When the etch step (*CH2)SiF2(CH3) + HF(g) + H2O(g) → *CH3 + H2O(g) + SiF3(CH3)(g) (HF breaking the last Si-C back bond, with H2O as the proton's relay) on α-cristobalite SiO2(101) with 4.9 single silanols per nm² (1.63 nm² cell) is calculated with ωB97M-V//r2SCAN+rVV10 with a CCSD(T) cluster correction (remark: not checked against measurements), the co-adsorption energy of both molecules before reaction (negative if bound) is -1.14 eV, the reaction energy (from the separated reactants to the separated products) is -1.20 eV, the reaction energy (from the separated reactants to the adsorbed products, before desorption) is -2.16 eV and the desorption energy of both gaseous products is 0.97 eV.